Calculated properties

At the DFT (r2SCAN) level, an unsupported (110) film with a thickness of 0.76 nm, made of Cu [Fm-3m, No. 225] (slab of 6 atomic layers, ordered N adlayer (5.5 atoms/nm²) on the top surface) (remark: the adsorbed layer is unstable against desorbing as molecules) shows a perpendicular offset Δz of N above the highest-lying atom of the film of 0.26 Å and a shortest N–Cu adsorbate–substrate distance of 1.85 Å. According to DFT (r2SCAN), a free-standing 1.78 nm thick (111) film of Ir [Fm-3m] (8 atomic layers, with 7.8 N atoms/nm² adsorbed in an ordered layer on the top face) (remark: the adsorbed layer is unstable against desorbing as molecules) has a perpendicular offset Δz of N above the highest-lying atom of the film of 1.12 Å and a shortest N–Ir adsorbate–substrate distance of 1.92 Å. According to DFT (r2SCAN), an unsupported (100) film with a thickness of 0.77 nm, made of NiSi [Pnma, No. 62] (atomic layers: 12, termination: Si on Ni (both surfaces), as-cut outer layer spacing: 0.87 Å, adsorbate: N (ordered, top surface), coverage: 5.4 atoms/nm²) (remark: partly reconstructed from the ideal cut) has a perpendicular offset Δz of N above the highest-lying atom of the film of 0.36 Å, a shortest N–Si adsorbate–substrate distance of 1.79 Å and a shortest N–Ni adsorbate–substrate distance of 1.96 Å. At the DFT (r2SCAN) level, a free-standing 3.07 nm thick (111) film of Al3Sc [Pm-3m] (13 atomic layers, with 3.5 N atoms/nm² adsorbed in an ordered layer on the top face) shows a perpendicular offset Δz of N above the highest-lying atom of the film of 0.62 Å, a shortest N–Al adsorbate–substrate distance of 1.82 Å and a shortest N–Sc adsorbate–substrate distance of 1.98 Å. At the DFT (r2SCAN) level, an unsupported (100) film with a thickness of 0.72 nm, made of AlNi [Pm-3m, No. 221] (ordered array of 6.1 nitrogen adatoms per nm² on the upper face of 5 atomic layers ending in aluminum on both sides) shows a perpendicular offset Δz of N above the highest-lying atom of the film of 0.52 Å, a shortest N–Al adsorbate–substrate distance of 2.09 Å and a shortest N–Ni adsorbate–substrate distance of 2.12 Å.